{"formula": "aqueous conversion of [V(OH)2(H2O)4]⁺ (octahedral, triplet) to [V(OH)2(H2O)3]⁺ (trigonal bipyramidal, triplet)", "case": "balancing H2O in the liquid state", "xc": "r²SCAN-D4/SMD//B3LYP-D4 with no outer waters", "remark": "not checked against measurements", "standard Gibbs energy change at 25 °C [kJ/mol]": 5.0}
{"formula": "a-InGaZnO (In:Ga:Zn = 1:3:6)", "case": "O atom (bonded to 1 In and 3 Zn; 3.54 Å from the defect) at an O vacancy (charge +2; the missing O was bonded to 1 Ga and 3 Zn; nearest metals Zn at 2.1 Å, Ga at 2.3 Å, Zn at 2.5 Å, Zn at 2.6 Å and Zn at 3.1 Å)", "xc": "r²SCAN", "remark": "such values missed their lab check; a learned potential made the glass; includes a lasting rearrangement of the glass; the sign means little, as η is near 1", "quadrupole coupling C_Q of ¹⁷O [MHz]": -3.00, "field-gradient asymmetry η": 1}
{"formula": "the gas-phase dissociative ionization e⁻ + BCl2(SMe) → BCl(SMe)⁺ + Cl + 2 e⁻", "xc": "ωB97M-V//ωB97X-D3(BJ)", "remark": "not checked against measurements", "thermochemical threshold energy at 0 K [eV]": 11.89}
{"formula": "the aqueous equilibrium [Cu(H3SiO4)(H2O)5]⁺ + H3SiO4⁻ ⇌ [Cu(H3SiO4)2(H2O)3] + 2 H2O", "case": "ligand, in any protonation state: silicate", "xc": "PBE0-D3(BJ)/SMD//B3LYP-D4 with 12 explicit outer waters", "remark": "the same calculation in ωB97M-V/SMD missed its lab check; the method's mean absolute error on like measurements is 2.2 log units", "log10 of the binding constant at 25 °C": 1.5}
{"formula": "a-InGaZnO (In:Ga:Zn = 4:1:1)", "case": "In atom (bonded to 5 O; to 6 O without the defect; 2.82 Å from the defect) at an O vacancy (charge +2; the missing O was bonded to 3 In and 1 Ga; nearest metals In at 2.2 Å, In at 2.4 Å, Ga at 2.6 Å, In at 2.8 Å and In at 3.8 Å)", "xc": "HSE06 on r²SCAN geometries", "remark": "such values missed their lab check, which had only other elements; a learned potential made the glass", "quadrupole coupling C_Q of ¹¹⁵In [MHz]": 207}
{"formula": "Ge-terminated Si(001)-(2×1), clean apart from the reaction site, with Ge as the top atomic layer", "case": "reaction SiH2* → Si* + H2(g) (elimination from an adsorbed fragment; the group's H leaves with one of its own H atoms) bridging neighbouring atoms of two dimers in one row (Ge and Ge), surface cell area 2.36 nm²", "xc": "HSE06-D3(BJ)//r²SCAN+rVV10", "remark": "not checked against measurements; the reference surface relaxed to a lower form", "activation barrier [eV]": 1.99, "reverse barrier (from the adsorbed products) [eV]": 0.92}
{"formula": "amorphous indium gallium oxide with an atomic In:Ga ratio of 3:1", "case": "O atom (bonded to 3 In at 2.03 to 2.10 Å), sample 4, generated by quenching, no defect introduced", "xc": "r²SCAN with semicore states", "remark": "such values missed their lab check; a learned potential made the glass", "quadrupole coupling C_Q of ¹⁷O [MHz]": 5.31}
{"formula": "cleavage of hydrogen from surface-bound CH3NHCH2, with CH3NHCH and H both staying adsorbed, on CoSi2(111) terminated by silicon", "xc": "rev-vdW-DF2", "remark": "not checked against measurements", "reaction energy (each species adsorbed separately) [eV]": 0.11}
{"formula": "pristine W(110)", "case": "reaction HfCp(OMe)3 → Hf(C5H5)(OMe)2* + OMe* (HfCp(OMe)3 = (cyclopentadienyl)trimethoxohafnium), lateral cell area 1.13 nm², under 10 Pa of gas", "xc": "transition-state theory on r²SCAN+rVV10", "remark": "this method missed its lab check on sticking probabilities; the product can fall back, so it assumes a further step that takes 1 s", "log10 of the net rate per site in s⁻¹, ignoring competing reactions (150 °C)": 1.9, "log10 of the net rate per site in s⁻¹, ignoring competing reactions (250 °C)": 1.6, "log10 of the net rate per site in s⁻¹, ignoring competing reactions (350 °C)": 1.4, "log10 of the net rate per site in s⁻¹, ignoring competing reactions (450 °C)": 1.2}
{"formula": "a-InGaZnO (In:Ga:Zn = 1:3:2)", "case": "O atom (neighbours Ga at 1.90 Å (which has 5 O), Ga at 1.94 Å (4 O), Zn at 2.18 Å (4 O), In at 2.25 Å (5 O); 1.91 Å from the defect) at an O vacancy (charge +2; the missing O was bonded to 3 Ga; nearest metals Ga at 1.9 Å, Ga at 1.9 Å, Ga at 2.4 Å, Zn at 2.7 Å and Zn at 3.1 Å), 1 eV broadening, energies calibrated against the measured ZnO peak", "xc": "r²SCAN with a full core hole", "remark": "such values missed their lab check; a learned potential made the glass", "onset of the O K-edge absorption (where the cross-section reaches 0.25 Mb) [eV]": 531.94, "centroid of the O K-edge absorption (over 528 to 548 eV) [eV]": 538.75, "peak energy of the O K-edge absorption (1st of 3 peaks) [eV]": 535.0, "peak energy of the O K-edge absorption (2nd of 3 peaks) [eV]": 537.6, "peak energy of the O K-edge absorption (3rd of 3 peaks) [eV]": 547.0}
{"formula": "AlN(10-10) fully covered by NH2 on the top Al sites and H on the top N sites, one per site", "case": "reaction N-AlMe(OiPr)* + H → N-AlMe* + iPrOH (ligand's removal by a hydrogen atom; following N-H* + AlMe2(OiPr) → N-AlMe(OiPr)* + CH4; the grafted Al is bonded to one N and one NH2 of the surface), surface cell area 0.93 nm²", "xc": "transition-state theory on rev-vdW-DF2//r²SCAN+rVV10", "remark": "not checked against measurements; the products lie above the transition state", "log10 of the rate constant of crossing the barrier in s⁻¹ (from the adsorbed state, 300 °C)": 8.0, "log10 of the rate constant of crossing the barrier in s⁻¹ (from the adsorbed state, 400 °C)": 8.7}
{"formula": "SiBr2N(CH3)2* dissociation to N(CH3)2* + SiBr2* on Si-terminated TiSi2 (C54) (111)", "xc": "r²SCAN+rVV10//rev-vdW-DF2", "remark": "the same calculation in rev-vdW-DF2 missed its lab check", "activation barrier from the adsorbed reactant [eV]": 0.71}
{"formula": "amorphous InGaZnO4 (cooled at 270 K/ps)", "case": "In atom (neighbours O at 2.06, 2.15, 2.20, 2.37 and 2.37 Å; nearest metal Ga at 3.30 Å; 4.27 Å from the defect) at an O vacancy (charge +1; the missing O was bonded to 1 In and 2 Zn; nearest metals Zn at 1.9 Å, Zn at 2.0 Å, In at 2.7 Å, Ga at 3.6 Å and Zn at 3.6 Å)", "xc": "HSE06 on r²SCAN geometries", "remark": "not checked against measurements; a learned potential made the glass; this method's Ga and In couplings were 30 to 70% too small in two measured radicals; the isotropic part lacks core polarization; this form is never the stable one in HSE06", "isotropic ¹¹⁵In hyperfine coupling [MHz]": 58.8, "principal ¹¹⁵In hyperfine value (smallest in size) [MHz]": 57.7, "principal ¹¹⁵In hyperfine value (middle in size) [MHz]": 57.9, "principal ¹¹⁵In hyperfine value (largest in size) [MHz]": 61.0}
{"formula": "the bcc Mo(110) / fcc Ir(111) junction", "case": "the lowest in energy of 3 small samples, listed from the bottom up, matched at 14:15 surface cells, strained by up to 1.1%, each crystal's close-packed rows turned from the last one's by 11°, with about 50% of the atoms exchanged at random between the two interfacial planes", "xc": "PBEsol", "remark": "the same calculation in r2SCAN missed its lab check; the mixing is imposed, and needn't be stable", "work of adhesion (between the lower Mo and the upper Ir, including the energy of unmixing) [J/m²]": 6.03}
{"formula": "gas-phase reaction TaCl4 → TaCl3 + Cl", "xc": "a collision-limit estimate on CCSD(T)//PBE0-D3(BJ) with Lindemann falloff", "remark": "not checked against measurements; a ground state's spin is unsure", "log10 of an upper bound on the rate constant in s⁻¹ (300 °C, in 100 Pa of N2)": -21.1}
{"formula": "homogeneous gas-phase protolytic reaction between AlH(CH3)2 and CH3OH producing Al(CH3O)(CH3)2 and H2", "xc": "ωB97M-V//ωB97X-D3(BJ)", "remark": "this method missed its lab check on activation energies", "activation enthalpy at 298 K (from separated reactants, singlet path) [kJ/mol]": -34.4}
{"formula": "5-layer stack of BN in Ab Ba Ab Ba Ab stacking", "case": "anion positions in capital letters, lowest atomic plane first", "xc": "optB86b-vdW", "remark": "not checked against measurements", "valence band maximum relative to the vacuum above [eV]": -5.996, "conduction band minimum relative to the vacuum above [eV]": -1.759}
{"formula": "hydroxylated monoclinic HfO2(-111), with 2.3 terminal OH and 2.3 bridging OH per nm²", "case": "C atom (in C5H7O2; bonded to O and 2 C; one of 2 alike) of reacted acetylacetone (enol) (split into C5H7O2 (on Hf) and H (on O)), coverage 0.76 per nm²", "xc": "r²SCAN+rVV10", "remark": "other products may be lower", "bond length C-O [Å]": 1.28, "shortest bond length C-C [Å]": 1.40, "longest bond length C-C [Å]": 1.50, "height above the adsorbate-free surface's top heavy atom [Å]": 1.4}
{"formula": "gas-phase reaction TaCl5 + SiH4 → TaHCl4 + SiH3Cl", "xc": "transition-state theory on r²SCAN-D4//PBE0-D3(BJ)", "remark": "not checked against measurements", "log10 of the rate per molecule in s⁻¹ under 100 Pa of the co-reactant (200 °C)": -5.3, "log10 of the rate per molecule in s⁻¹ under 100 Pa of the co-reactant (300 °C)": -3.8, "log10 of the rate per molecule in s⁻¹ under 100 Pa of the co-reactant (400 °C)": -2.8}
{"formula": "Cu at the Al(111)/TiN(111) coincidence interface with Ti-terminated TiN", "case": "most favorable segregation site, 1 solute per 0.90 nm², supercell with 13:12 surface cells, rotation angle 16.1°, in-plane strains in TiN of -1.7% and -1.7%", "xc": "r²SCAN", "remark": "an idealized interface, with no sites tried inside the TiN", "shortest Cu-Al distance from the solute [Å]": 2.59, "Hirshfeld magnetic moment of the Cu solute [μB]": 0.00, "Voronoi volume of the Cu solute [Å³]": 15.0}
{"formula": "wurtzite gallium nitride", "case": "gallium–nitrogen divacancy, total magnetic moment 2 μB for q = +2 and 1 μB for q = +1", "xc": "HSE06", "transition level above valence band (+2/+1) [eV]": 0.80, "transition level below conduction band (+2/+1) [eV]": 2.42}
{"formula": "silanol-terminated SiO2 (α-cristobalite, (101) face) with 4.9 single ≡Si–OH sites per nm²", "case": "C atom (in C10H24N3W; bonded to N and 3 C; one of 2 alike) of the adsorbed product of the step O-H* + W(NtBu)2(NMe2)2 → O-W(NtBu)2(NMe2)* + HNMe2, adsorbed at a surface density of 0.61 × 10¹⁴ per cm²", "xc": "r²SCAN ΔSCF on r²SCAN+rVV10 geometries", "remark": "its lab check passed, but had no case like this; the product may have lower forms", "core-level C 1s binding energy (from the vacuum level of the adsorbate-free surface, calibrated to one measured line) [eV]": 291.16}
{"formula": "BaSnO3 in its perovskite form", "case": "(111) film at 0% biaxial strain, space group Pm-3m, pseudocubic axes a ≤ b ≤ c, single domain at 0 K and fixed strain", "xc": "r²SCAN+rVV10 with PBEsol's Born charges and ε∞", "remark": "not checked against measurements", "mean static permittivity": 18.3, "static permittivity normal to the film": 18.4, "static permittivity along a": 18.3, "static permittivity along b": 18.3, "static permittivity along c": 18.3}
{"formula": "the aqueous cleavage of the Si-N bond of Si(NHSiH3)2(OH)-NHSiH3 (a cluster model of silicon nitride) by water (helped by H2SO4)", "case": "3 further explicit waters, etchant at 1 mol/L, its parts already together, an alternative to the lowest path found, associative path", "xc": "PBE0-D3(BJ)/SMD//B3LYP-D4", "remark": "this method missed its lab check; ωB97M-V's Si-N barriers are far below those from measured etch rates", "Gibbs energy barrier at 25 °C (largest rise from the reactants or any minimum reached first) [kJ/mol]": 38.1}